crystal; system; method; remark; result
the gas-phase reaction NH3 + Si(OH)3(Si(OH)3) → SiH(OH)3 + Si(OH)3(NH2); "second reactant: a molecular model of an oxygen vacancy, which is an Si-Si bond; surface modeled: silica"; r²SCAN-D4 on a saddle from the learned potential OrbMol-v2; "not checked against measurements; DFT didn't confirm this saddle"; transition-state energy without ZPE or thermal corrections vs. the free reactants (singlet route, step 2 of 2) 43.5 kJ/mol
oxidative addition CuCl(g) + H2O(g) → CuH(OH)Cl(g); -; r²SCAN-D4 on a saddle from the learned potential OrbMol-v2; "not checked against measurements; DFT didn't confirm this saddle"; electronic energy change from the separated reactants to the transition structure on the singlet potential energy surface 46.3 kJ/mol
formation of Ti(SiCl2I)I3 from TiI4 and SiCl2 via gas-phase insertion; -; PBE0-D3(BJ) on a saddle from the learned potential OrbMol-v2; "not checked against measurements; DFT didn't confirm this saddle"; "transition-state energy without ZPE or thermal corrections vs. the free reactants (singlet route, step 1 of 2) -36.9 kJ/mol; transition-state energy without ZPE or thermal corrections vs. the free reactants (singlet route, step 2 of 2) -96.7 kJ/mol"
oxidative addition IrH(PF3)3(g) + H2(g) → IrH3(PF3)3(g); -; ωB97M-V on a saddle from the learned potential OrbMol-v2; "not checked against measurements; DFT didn't confirm this saddle"; "transition-state energy without ZPE or thermal corrections vs. the free reactants (singlet route, step 1 of 2) -5.9 kJ/mol; transition-state energy without ZPE or thermal corrections vs. the free reactants (singlet route, step 2 of 2) -72.9 kJ/mol"
the gas-phase ligand exchange IrF6 + SiH2Cl2 → IrClF5 + SiH2ClF; -; PW6B95-D3(BJ) on a saddle from the learned potential OrbMol-v2; "not checked against measurements; DFT didn't confirm this saddle; strong spin-orbit coupling is left out"; transition-state electronic energy relative to the separated reactants (quartet path, step 1 of 2) 101.4 kJ/mol
oxidative addition NiCl2(g) + H2(g) → NiH2Cl2(g); -; ωB97M-V on a saddle from the learned potential OrbMol-v2; "not checked against measurements; DFT didn't confirm this saddle"; "transition-state electronic energy relative to the separated reactants (quintet path, step 1 of 2) 533.5 kJ/mol; transition-state electronic energy relative to the separated reactants (quintet path, step 2 of 2) 429.9 kJ/mol"
the gas-phase oxidative addition IrCp(CO) + HI → IrHCpI(CO); -; PW6B95-D3(BJ) on a saddle from the learned potential OrbMol-v2; "not checked against measurements; DFT didn't confirm this saddle; strong spin-orbit coupling is left out"; transition-state electronic energy relative to the separated reactants (triplet path) -5.8 kJ/mol
gas-phase oxidative addition CuCp + H2 → CuH2Cp; -; ωB97M-V on a saddle from the learned potential OrbMol-v2; "not checked against measurements; DFT didn't confirm this saddle"; transition-state electronic energy relative to the separated reactants (triplet path) 283.1 kJ/mol
reaction of NbBr5 with Si2H6 to form Nb(SiH3)Br4 and SiH3Br in the gas phase; -; r²SCAN-D4 on a saddle from the learned potential OrbMol-v2; "not checked against measurements; DFT didn't confirm this saddle"; electronic energy change from the separated reactants to the transition structure on the singlet potential energy surface 107.4 kJ/mol
gas-phase oxidative addition IrCp(CO) + Si2H6 → Ir(SiH3)2Cp(CO); -; PBE0-D3(BJ) on a saddle from the learned potential OrbMol-v2; "not checked against measurements; DFT didn't confirm this saddle; strong spin-orbit coupling is left out"; transition-state electronic energy relative to the separated reactants (triplet path) -24.3 kJ/mol
the gas-phase oxidative addition RhCp + CH4 → RhH(CH3)Cp; -; PBE0-D3(BJ) on a saddle from the learned potential OrbMol-v2; "not checked against measurements; DFT didn't confirm this saddle"; transition-state electronic energy relative to the separated reactants (triplet path, step 1 of 2) 245.9 kJ/mol
formation of SiH2N(CH3)2 and HCl from SiH3N(CH3)2 and a free Cl atom via gas-phase abstraction; -; PBE0-D3(BJ) on a saddle from the learned potential OrbMol-v2; "not checked against measurements; DFT didn't confirm this saddle"; electronic energy of the doublet transition state relative to the separated reactants -9.5 kJ/mol
the gas-phase reaction MoOF4 + Si(NH2)3 → MoF4 + Si(O)(NH2)3; "second reactant: a molecular model of a K centre, which is a threefold Si with an unpaired electron; surface modeled: silicon nitride"; PBE0-D3(BJ) on a saddle from the learned potential OrbMol-v2; "not checked against measurements; DFT didn't confirm this saddle"; transition-state electronic energy relative to the separated reactants (doublet path, step 2 of 2) 94.3 kJ/mol
protonolysis reaction Hf(CH3O)4(g) + HCl(g) → Hf(CH3O)3Cl(g) + CH3OH(g); -; r²SCAN-D4 on a saddle from the learned potential OrbMol-v2; "not checked against measurements; DFT didn't confirm this saddle"; electronic energy change from the separated reactants to the transition structure on the singlet potential energy surface -36.8 kJ/mol
RhH(CO)4 + Al(CH3)3 → Rh(CH3)(CO)4 + AlH(CH3)2 (gas-phase ligand exchange); -; PW6B95-D3(BJ) on a saddle from the learned potential OrbMol-v2; "not checked against measurements; DFT didn't confirm this saddle"; electronic energy change from the separated reactants to the transition structure on the singlet potential energy surface 151.7 kJ/mol
homogeneous gas reaction SiH3CH3 + OH → SiH2CH3 + H2O (abstraction route); -; PBE0-D3(BJ) on a saddle from the learned potential OrbMol-v2; "not checked against measurements; DFT didn't confirm this saddle"; electronic energy of the doublet transition state relative to the separated reactants -12.3 kJ/mol
bimolecular gas-phase addition step HCl + CrO2Cl2 → CrO(OH)Cl3; -; ωB97M-V on a saddle from the learned potential OrbMol-v2; "not checked against measurements; DFT didn't confirm this saddle"; electronic energy change from the separated reactants to the transition structure on the singlet potential energy surface 127.0 kJ/mol
bimolecular gas-phase addition step Si2H6 + RuO4 → RuO2(SiH3O)2; -; ωB97M-V on a saddle from the learned potential OrbMol-v2; "not checked against measurements; DFT didn't confirm this saddle"; electronic energy change from the separated reactants to the transition structure on the singlet potential energy surface 72.4 kJ/mol
SiHCl3 + Zn(C2H5)2 → SiCl3CH2CH3 + ZnH(C2H5) (gas-phase ligand exchange); -; r²SCAN-D4 on a saddle from the learned potential OrbMol-v2; "not checked against measurements; DFT didn't confirm this saddle"; electronic energy change from the separated reactants to the transition structure on the singlet potential energy surface 242.8 kJ/mol
gas-phase oxygen transfer RhCp + N2O → RhOCp + N2; -; r²SCAN-D4 on a saddle from the learned potential OrbMol-v2; "not checked against measurements; DFT didn't confirm this saddle"; electronic energy change from the separated reactants to the transition structure on the singlet potential energy surface -63.5 kJ/mol
bimolecular gas-phase addition step CH3OH + MoO2I2 → Mo(OHCH2O)(OH)I2; -; r²SCAN-D4 on a saddle from the learned potential OrbMol-v2; "not checked against measurements; DFT didn't confirm this saddle"; electronic energy change from the separated reactants to the transition structure on the singlet potential energy surface 240.2 kJ/mol
bimolecular gas-phase addition step NH3 + RuO4 → RuO3(NH2)(OH); -; PBE0-D3(BJ) on a saddle from the learned potential OrbMol-v2; "not checked against measurements; DFT didn't confirm this saddle"; electronic energy change from the separated reactants to the transition structure on the singlet potential energy surface 131.1 kJ/mol
protonolysis reaction IrH(CO)4(g) + HCl(g) → IrCl(CO)4(g) + H2(g); -; r²SCAN-D4 on a saddle from the learned potential OrbMol-v2; "not checked against measurements; DFT didn't confirm this saddle"; electronic energy change from the separated reactants to the transition structure on the singlet potential energy surface 156.1 kJ/mol
gas-phase ligand exchange Ir(C2H4)2Cp + Al(CH3)3 → Ir(C2H4)2(CH3) + Al(CH3)2Cp; -; ωB97M-V on a saddle from the learned potential OrbMol-v2; "not checked against measurements; DFT didn't confirm this saddle"; transition-state energy without ZPE or thermal corrections vs. the free reactants (singlet route, step 1 of 2) 140.6 kJ/mol